Computed values

Compound, Symmetry, Case, Theory, "S (300 K, doping 1e+18 cm⁻³) [μV/K]", "S (300 K, doping 1e+19 cm⁻³) [μV/K]", "S (300 K, doping 1e+20 cm⁻³) [μV/K]", "S (300 K, doping 1e+21 cm⁻³) [μV/K]"
CsSn2Cl5, "I4/mcm, No. 140", hole carriers, r2SCAN+SOC, 686, 487, 290, 105